1. CH₄ at the β-Si₃N₄(0001) surface with Cl and NH densities of 6.0 and 6.0 per nm², intact molecule, surface coverage 0.67 nm^-2: ωB97M-V//r2SCAN+rVV10 (remark: not checked against measurements) adsorption energy (negative if bound) -0.12 eV
2. near-interface H_i at the GaN(0001)/pseudomorphic Al₀.₅Ga₀.₅N interface, d = 6.3 Å from interface 1 into Al₀.₅Ga₀.₅N, the Ga face (0001) of GaN against Al₀.₅Ga₀.₅N, Ga_1N_1 bonding for q = +1, Al_1Ga_2 bonding for q = -1: r2SCAN (remark: one site in one model; its depth differs with its charge; the same calculation in HSE06 missed its lab check) transition level above valence band of GaN (+1/-1) 2.28 eV
3. the reaction Ru(dmpd)2* → Ru(CH3C(CH)CHC(CH2)CH3)(dmpd)* + H* on Ru(10-15) precovered with 5.9 O per nm², 1.69 nm² cell, dmpd: 2,4-dimethylpentadienyl: r2SCAN+rVV10//rev-vdW-DF2 (remark: the same calculation in rev-vdW-DF2 missed its lab check on clean surfaces' barriers; the layer rearranges into a higher form than its reference, and a lower one may exist; the search may have missed a lower arrangement of the layer; it binds differently on the clean surface) energy of the transition state less that on the clean surface, both relative to the gas 2.39 eV
4. 4H-SiC [P63mc], B on Si's site next to interstitial O, 4H polytype, charge -1, Cs symmetry, local vibrational mode: the 2nd highest of 5, mostly of atoms other than the defect's B and O: r2SCAN (remark: may lie within the host's longitudinal optical band) isotope shift of the harmonic wavenumber (¹⁰B in place of ¹¹B at the defect's B) 1.7 cm-1, isotope shift of the harmonic wavenumber (¹³C in place of ¹²C at a C 1.75 Å from the defect's B) -25.9 cm-1
5. gallium zinc oxide (amorphous, 5 Ga per 1 Zn), Ga atom (bonded to 4 O; 3.59 Å from the defect) at an O vacancy holding one H (charge -1; as H on metal; the missing O was bonded to 3 Ga and 1 Zn; nearest metals Ga at 1.6 Å, Ga at 1.7 Å, Ga at 2.3 Å, Zn at 2.6 Å and Ga at 3.4 Å): LAK on r2SCAN geometries (remark: such values missed their lab check; a learned potential made the glass; metals trap two of the electrons) quadrupole coupling C_Q of ⁷¹Ga 30.9 MHz
6. adsorbed Mn monomer on compressively strained Rh(111) (1.5%, biaxial): transition-state theory on r2SCAN+rVV10 with PBEsol's prefactor (remark: not checked against measurements; the slab's magnetism may be an artefact; only a scale, as the barrier is under 3 kT) rate per path of hopping in the easiest direction (250 °C) 2.1e+11 s⁻¹, rate per path of hopping in the easiest direction (400 °C) 3.4e+11 s⁻¹
7. amorphous Ga₂O₃ (a-Ga₂O₃), H atom (neighbours Ga at 1.62 Å (which has 3 O), Ga at 1.92 Å (4 O); nearest O at 2.38 and 2.64 Å) at an O vacancy holding one H (charge +1; as H on metal; the missing O was bonded to 3 Ga; nearest metals Ga at 1.9 Å, Ga at 2.0 Å, Ga at 2.4 Å, Ga at 2.8 Å and Ga at 3.6 Å): r2SCAN (remark: such values missed their lab check, which had only other elements; a learned potential made the glass) quadrupole coupling C_Q of ²H 0.071 MHz, field-gradient asymmetry η 0.25
8. 2×1-reconstructed Ge(100) with each dimer atom terminated by one H, reaction Ge-H* + SiH3(NiPr2) → Ge-NiPr2* + SiH4 (ligand's swap with surface hydrogen), 1.28 nm² slab cell: HSE06-D3(BJ)//r2SCAN+rVV10 (remark: not checked against measurements) adsorption energy before reaction (negative if bound) -0.61 eV, reaction energy (from the separated reactants to the separated products) 0.43 eV, reaction energy (from the separated reactants to the separated products, at the best site found) 0.02 eV, reaction energy (from the separated reactants to the adsorbed products, before desorption) 0.06 eV, desorption energy of the gaseous product 0.37 eV
9. the reaction SiH2Cl2* → SiHCl2* + H* on Si-terminated tetragonal WSi2(112) precovered with 6.4 Br per nm², 1.24 nm² cell: rev-vdW-DF2 (remark: the layer has a lower arrangement that the search missed; the barrier may be too high, as the path starts above the reactants' lowest state; the surface itself rearranges; the layer rearranges into a higher form than its reference, and a lower one may exist) Si-H distance in the transition state (breaking bond) 1.73 Å, magnitude of the transition state's imaginary frequency (rigid slab) 423 cm-1, net Bader charge on the adsorbate in the transition state -0.24 e, zero-point correction to the forward barrier -0.09 eV
10. hexagonal ZrB₂ [P6/mmm], interstitial O (Oᵢ) diffusion, direction of minimum diffusion coefficient: [001]: r2SCAN + harmonic transition-state theory (remark: not checked against measurements) log10 of the diffusivity in m²/s (100 °C) -22.3, log10 of the diffusivity in m²/s (400 °C) -15.2, log10 of the diffusivity in m²/s (800 °C) -12.0, activation energy of diffusion (Arrhenius slope at 400 °C) 1.18 eV, log10 of the diffusion prefactor D0 in m²/s (400 °C) -6.4
11. Hf₀.₇₅Zr₀.₂₅O₂:La (6.25 cat%) in the monoclinic P21/c phase with compensating V_O on 1.56% of sites, unstressed, disorder represented by a single Hf₂₃Zr₇La₂O₆₃ quasirandom cell: HSE06 on r2SCAN+rVV10 geometries (remark: not checked against measurements) energy relative to the polar Pca21 phase -36.8 meV per formula unit
12. transition state for the gas-phase protolysis reaction MoO₂(NH₂)Br + NH₃ → MoO₂(NH₂)₂ + HBr, on the singlet potential energy surface: ωB97X-D3(BJ) Mo-Br distance (breaking bond) 3.64 Å, Mo-Br Mayer bond order (breaking bond) 0.12, H-N distance (breaking bond) 1.44 Å, H-N Mayer bond order (breaking bond) 0.27, Mo-N distance (forming bond) 2.03 Å, Mo-N Mayer bond order (forming bond) 0.80
13. indium zinc oxide (amorphous, 2 In per 1 Zn), O atom (bonded to 2 In and 1 Zn; to 2 In and 2 Zn without the defect; 2.56 Å from the defect) at an O vacancy (charge +2; the missing O was bonded to 2 In and 1 Zn; nearest metals In at 2.1 Å, Zn at 2.4 Å, In at 3.0 Å, Zn at 3.0 Å and In at 3.2 Å): r2SCAN (remark: not checked against measurements; a learned potential made the glass; includes a lasting rearrangement of the glass; without the cell's charged background, about 0.2 eV higher per unit of positive charge; with the core hole its sign may differ) initial-state O 1s binding-energy shift (relative to its element's mean in the defect-free film) 0.12 eV, initial-state O 1s binding-energy shift (relative to the same atom without the defect) -0.30 eV
14. RP-type layered perovskite Ca₄Ti₃O₁₀, coherent (001) film at 0% biaxial strain, one P21/c domain, ideal R-P cell axes chosen so that a ≤ b, 0 K, strain held constant: PBEsol (remark: the same calculation in r2SCAN+rVV10 missed its lab check; the Ruddlesden-Popper cell can't hold tilts that may lower it) lowest principal static permittivity 35.2, middle principal static permittivity 185, highest principal static permittivity 328
15. reaction AlH3(N(CH3)3)* → AlH2(N(CH3)3)* + H* on Al/Ni-terminated NiAl(110) precovered with 0.6 iPr-amd per nm², 1.64 nm² cell, iPr-amd: N,N'-diisopropylacetamidinate: harmonic transition-state theory on rev-vdW-DF2 (remark: this method missed its lab check on clean surfaces' barriers; may be too fast, as any rise to the separated fragments isn't counted) log10 of the forward rate constant in s⁻¹ (200 °C) 12.6, log10 of the forward rate constant in s⁻¹ (300 °C) 12.7, log10 of the forward rate constant in s⁻¹ (400 °C) 12.8, log10 of the reaction probability per collision from the gas (300 °C, if the layer doesn't block it) 0.0
16. gaseous RuO(CH3O)F3: PW6B95-D3(BJ)//ωB97X-D3(BJ) energy of the triplet relative to the singlet 26.8 kJ/mol
17. non-crystalline Nb₂O₅, reaction Nb-O + HBr → Nb-Br + H-O of one molecule with one Nb-O bond, at one 2.15 Å bond selected for low product energy, attacked Nb coordinated by 6 O, leaving O by 3 Nb, Nb–O–Nb angles of 100° and 103° to the breaking bond: r2SCAN+rVV10 (remark: a learned potential made the glass) computed gap of the cell at Γ (before the molecule comes) 3.10 eV
18. the reaction NiCp2(g) + HCHO(g) → Ni(s) + 2 CpH(g) + CO(g): CCSD(T) with measured sublimation enthalpies reaction enthalpy at 298 K -0.14 eV
19. bare Cu(100) surface, ordered monolayer of the carboxylic acid C8H8O2 (R-COOH → RCOO* + ½ H2, R = benzyl), surface density 3.94 molecules per nm², 2 in each cell: rev-vdW-DF2 mean number of bonds to the surface 3 per molecule, mean bond length from the molecule's O to the surface's Cu 2.09 Å
20. cubic BeSe [F-43m], sheared along [-1-12] on (111), cell otherwise free to relax: r2SCAN true shear stress (at 1.4% shear strain) 0.68 GPa, true shear stress (at 3.5% shear strain) 1.74 GPa, true shear stress (at 7% shear strain) 3.63 GPa, true shear stress (at 10.5% shear strain) 5.61 GPa, true shear stress (at 14% shear strain) 7.65 GPa, true shear stress (at 17.5% shear strain) 9.66 GPa
21. cubic PtAl₂ [Fm-3m], unsupported (100) film with a thickness of 1.08 nm, made, atomic layers: 7, termination: Al on both faces: PBEsol on rescaled r2SCAN geometries (remark: this method missed its lab check on elements' work functions) work function 3.98 eV
22. gas-phase reaction WF₆ + CH₃CH₂OH → W(CH₃CH₂O)F₅ + HF: transition-state theory with Eckart tunneling on PW6B95-D3(BJ)//ωB97X-D3(BJ) (remark: the same calculation in ωB97M-V missed its lab check on rates) log10 of the rate constant in cm³ molecule⁻¹ s⁻¹ (100 °C, high-pressure limit) -21.7, log10 of the rate constant in cm³ molecule⁻¹ s⁻¹ (200 °C, high-pressure limit) -20.2, log10 of the rate constant in cm³ molecule⁻¹ s⁻¹ (300 °C, high-pressure limit) -19.2, log10 of the rate constant in cm³ molecule⁻¹ s⁻¹ (400 °C, high-pressure limit) -18.5
23. (101) surface of α-cristobalite SiO₂ with 4.9 Q³ silanols/nm², band of the rock of CH3 bonded to Si (the highest in wavenumber of 3 such; 3 modes per cell) at the reacting site before the step O-SiMe3* + SiCl4 → O-SiCl3* + SiMe3Cl (earlier: SiMe3(NMe2) binds at O-H and loses NMe2 as HNMe2), lateral cell size 1.6 nm²: HSE06-D3(BJ) (remark: not checked against measurements) infrared intensity (per cell, field normal to the surface) 20 km/mol
24. hexagonal Ti₂AlC [P6₃/mmc], N bound to the C vacancy, N neighboring 6 Ti, incl. C vacancy formation, μ_N from NH₃ with H₂ as product, μ_C from pure C: PBEsol on rescaled r2SCAN geometries (remark: not checked against measurements) solution energy (without zero-point energy) -1.09 eV, solution energy (with zero-point energy from r2SCAN) -1.50 eV
25. B3 (zinc blende) AlN containing 18.8 at.% substitutional Mg (cation-site basis) and 6.25% compensating V_N (N-site basis), unstressed, disorder represented by a single Al₃₉Mg₉N₄₅ quasirandom cell: r2SCAN (remark: the same calculation in HSE06 missed its lab check) computed band gap (counting any defect levels) 1.46 eV
26. vapor-phase ligand metathesis of Hf(C₂H₅)₂F₂ with Zn(C₂H₅)₂ giving Hf(C₂H₅)₃F and Zn(C₂H₅)F: CCSD(T)//ωB97X-D3(BJ) (remark: not checked against measurements) reaction enthalpy at 298 K 128.3 kJ/mol
27. aqueous cleavage of the Si-Ge bond of SiH2-Ge on an edge of a ten-atom cage cut from silicon and capped with H, as on a (100) face, with Si elsewhere (a cluster model of SiGe) by F⁻, microsolvated by 3 extra waters, 1 mol/L etchant, associative route: ωB97M-V/SMD//B3LYP-D4 (remark: this method missed its lab check; no saddle was found, so a constrained structure stands in for it) Gibbs energy of the second transition state relative to the separated reactants (Si-Ge breaks, 25 °C) 60.6 kJ/mol
28. amorphous Na2Si2O5, reaction Na-O + H2 → Na-H + H-O of one molecule with one Na-O bond, at the bond with the lowest transition state found: rev-vdW-DF2 on r2SCAN+rVV10 geometries (remark: barely checked against measurements; a learned potential made the glass; probably about 0.2 eV too low, to judge by coupled cluster on molecules; the search is unsure in glasses with a metal; the attacked bond doesn't fully break) activation barrier (from the molecule's lowest state beside the bond) 1.13 eV
29. adsorbed SiH₄ reacting with adsorbed Cl to give adsorbed SiH₃ plus adsorbed HCl on the Si-terminated (10-12) surface of NbSi₂ precovered with 9.1 Cl per nm², simulation cell of 1.53 nm² in the surface plane: harmonic transition-state theory on r2SCAN+rVV10//rev-vdW-DF2 (remark: the same calculation in rev-vdW-DF2 missed its lab check on clean surfaces' barriers; the surface itself rearranges; an adsorbed state may be short-lived; the layer rearranges into a higher form than its reference, and a lower one may exist; the layer has a lower arrangement that the search missed; the barrier may be too high, as the path starts above the reactants' lowest state; the search may have missed a lower arrangement of the layer; may include a further rebuilding of the surface) log10 of the forward rate constant in s⁻¹ (200 °C, per site at unit coverages) -22.6, log10 of the forward rate constant in s⁻¹ (300 °C, per site at unit coverages) -16.8, log10 of the forward rate constant in s⁻¹ (400 °C, per site at unit coverages) -12.7
30. indium gallium oxide (amorphous, 2 In per 1 Ga), O atom (bonded to 3 In at 2.07 to 2.24 Å), quenched sample no. 5, free of defects: r2SCAN with semicore states (remark: such values missed their lab check; a learned potential made the glass; the sign means little, as η is near 1) quadrupole coupling C_Q of ¹⁷O -5.16 MHz
31. N₂ interstitial in amorphous Ga-Zn oxide with a cation ratio of Ga:Zn = 2:1, next to a void, where at charge 0 it settles as molecular N₂, both N atoms lacking metal bonds, Fermi level at the bottom of the conduction band, N₂ gas as the reference state: HSE06 (remark: a learned potential made the glass; not checked against measurements; without dispersion; one site in one model) formation energy (charge 0) 1.04 eV
32. polar orthorhombic (Pca21) Hf₀.₅Zr₀.₅O₂ with La on 6.25% of the cation sites and H on 3.12% of the anion sites, unstressed, disorder represented by a single Hf₁₅Zr₁₅La₂O₆₂H₂ quasirandom cell: HSE06 (remark: not checked against measurements) lattice constant a 5.283 Å, lattice constant b 5.076 Å, lattice constant c 5.109 Å